DFT results

Compound, Symmetry, Case, Functional, Strain perpendicular to the (001) plane [%]
Sr2FeTaO6 (strontium iron tantalum oxide), "P4/mmm, #123", (001) in-plane biaxial strain of +1%, r²SCAN, -0.734
Fe2WCSn, "P4/mmm, #123", (001) in-plane biaxial strain of +2%, PBEsol, -0.712
intermetallic Sc4Hf2TlIn, "P4/mmm, #123", (001) in-plane biaxial strain of -0.75%, r²SCAN, 1.075
CaIn2Te4 (calcium indium telluride), "I422, #97", (001) in-plane biaxial strain of -1.5%, HSE06, 0.575